First-principles data

Meep, on r2SCAN predicts that CaDy3Ni6P6O2 [P4mm] (gap: HSE06, wavelength: 193, period: 100, width: 30, height: 150) has a wire-grid extinction ratio at 193 nm of 32.8 dB and a wire-grid transmittance at 193 nm of 28 %.
Meep, on r2SCAN with the gap of HSE06 gives Ga2Al3SeI9 [P1] a wire-grid extinction ratio at 193 nm of 44.5 dB and a wire-grid transmittance at 193 nm of 27 %.
Meep, on r2SCAN+rVV10 with the gap of HSE06 gives zinc-blende InSb [F-43m] a wire-grid extinction ratio at 193 nm of 10.6 dB and a wire-grid transmittance at 193 nm of 29 %.
Meep, on r2SCAN+rVV10 gives BiInS2 [I-42d] a wire-grid extinction ratio at 193 nm of 23.4 dB and a wire-grid transmittance at 193 nm of 28 %.
Meep, on r2SCAN with the gap of HSE06 predicts that Ca3Ag4I10 [P-1] has a wire-grid extinction ratio at 193 nm of 41.4 dB and a wire-grid transmittance at 193 nm of 29 %.
Meep, on r2SCAN with the gap of HSE06 gives CaGdTiNbO7 [Imma] a wire-grid extinction ratio at 193 nm of 23.0 dB and a wire-grid transmittance at 193 nm of 29 %.
Meep, on r2SCAN with the gap of HSE06 gives K3Y2ScS6 [C2/m] a wire-grid extinction ratio at 193 nm of 39.5 dB and a wire-grid transmittance at 193 nm of 28 %.
Meep, on r2SCAN with the gap of HSE06 gives Rb3Y2ScSe6 [C2/m] a wire-grid extinction ratio at 193 nm of 39.8 dB and a wire-grid transmittance at 193 nm of 27 %.
Meep, on r2SCAN with the gap of HSE06 gives K14TlY10Sc5S30 [C2/m] (gap: HSE06, wavelength: 193, period: 100, width: 30, height: 150) a wire-grid extinction ratio at 193 nm of 51.1 dB and a wire-grid transmittance at 193 nm of 28 %.
Meep, on r2SCAN predicts that MgNiSc3N4 [Cmcm] has a wire-grid extinction ratio at 193 nm of 37.4 dB and a wire-grid transmittance at 193 nm of 27 %.
Meep, on r2SCAN predicts that Pd7Au2O10 [P-1] has a wire-grid extinction ratio at 193 nm of 26.0 dB and a wire-grid transmittance at 193 nm of 28 %.
Meep, on r2SCAN+U with the gap of VASP's G0W0 from r2SCAN gives ilmenite-type nickel titanium oxide (gap: G0W0, wavelength: 193, period: 100, width: 30, height: 150) a wire-grid extinction ratio at 193 nm of 31.9 dB and a wire-grid transmittance at 193 nm of 26 %.
an index that was given by hand predicts that YAg3OBr4 [P4/nmm] (gap: HSE06, wavelength: 193, period: 100, width: 30, height: 150) (remark: with an index that was given by hand) has a wire-grid extinction ratio at 193 nm of 62.9 dB, a wire-grid transmittance at 193 nm of 28 %, a film's refractive index n at 193 nm of 2.21 and a film's extinction coefficient k at 193 nm of 1.18.
Meep, on r2SCAN gives Ag6Sn [R-3m] a wire-grid extinction ratio at 193 nm of 8.4 dB and a wire-grid transmittance at 193 nm of 21 %.
Meep, on r2SCAN with the gap of HSE06 predicts that CsTi2SbO6 [P6_3] has a wire-grid extinction ratio at 193 nm of 41.8 dB and a wire-grid transmittance at 193 nm of 26 %.
Meep, on r2SCAN+U with the gap of HSE06 predicts that Cu5TaO6 [P-1] has a wire-grid extinction ratio at 193 nm of 27.0 dB and a wire-grid transmittance at 193 nm of 28 %.
Meep, on r2SCAN gives ReB3 [P-3m1] a wire-grid extinction ratio at 193 nm of 29.3 dB and a wire-grid transmittance at 193 nm of 28 %.
Meep, on r2SCAN predicts that Ca5MgZn8O2N8 [R-3m] (gap: own, wavelength: 193, period: 100, width: 30, height: 150) has a wire-grid extinction ratio at 193 nm of 36.8 dB and a wire-grid transmittance at 193 nm of 29 %.
Meep, on r2SCAN with the gap of HSE06 gives ferroelectric lithium tantalate [R3c] a wire-grid extinction ratio at 193 nm of 36.9 dB and a wire-grid transmittance at 193 nm of 18 %.
Meep, on r2SCAN with the gap of HSE06 gives Sc4Ga4Ti7GeNb4Sb4O48 [Cm] a wire-grid extinction ratio at 193 nm of 47.4 dB.
an index that was given by hand gives Sr4Al2TaNbO12 [P4/mmm] (gap: HSE06, wavelength: 193, period: 100, width: 30, height: 150) (remark: with an index that was given by hand) a wire-grid extinction ratio at 193 nm of 46.7 dB, a wire-grid transmittance at 193 nm of 27 %, a film's refractive index n at 193 nm of 2.25 and a film's extinction coefficient k at 193 nm of 1.21.
Meep, on r2SCAN+rVV10 with the gap of HSE06 gives Ca3MgTe2Br4 [R3m] (gap: HSE06, wavelength: 193, period: 100, width: 30, height: 150) a wire-grid extinction ratio at 193 nm of 36.0 dB and a wire-grid transmittance at 193 nm of 27 %.
Meep, on r2SCAN with the gap of HSE06 predicts that antimony(III) oxychloride (SbOCl) [R-3] (gap: HSE06, wavelength: 193, period: 100, width: 30, height: 150) has a wire-grid extinction ratio at 193 nm of 35.5 dB and a wire-grid transmittance at 193 nm of 27 %.
Meep, on r2SCAN with the gap of HSE06 predicts that NaAgGeS3 [Cc] has a wire-grid extinction ratio at 193 nm of 43.7 dB and a wire-grid transmittance at 193 nm of 27 %.